elemental silicon (Si), Ti_{i} defect, charge +2, spin 1, about C3v symmetry, nucleus: Si with 4 Si at 2.35 to 2.36 Å, 4.51 Å from the atom with the most spin, mean of 6 alike; HSE06 (remark: the isotropic part lacks core polarization); eigenvalue of A(²⁹Si) closest to zero: -2.95 MHz; intermediate-magnitude principal value of the ²⁹Si hyperfine tensor: -3.03 MHz; ²⁹Si A-tensor eigenvalue of greatest magnitude: -3.61 MHz